Crystal & Symmetry & System & Functional & Result \\
\hline
PbPtCo$_2$O$_4$ & P2/m & - & r²SCAN & near-Fermi-level density of states (DOS, window half-width ≈ 0.2 eV) 0.202 states/eV per atom \\
TiAl$_3$O$_6$ & R3 & +2.25% biaxial strain parallel to (0001), zero out-of-plane strain & rev-vdW-DF2 & near-Fermi-level density of states (DOS, window half-width ≈ 0.2 eV) 0.495 states/eV per atom; spin polarization near E$_F$ 100 %; maximum atom-resolved spin moment 0.871 μ_B; E$_{strain}$ 15.44 meV/atom; average in-plane stress (tensile positive) 11.82 GPa \\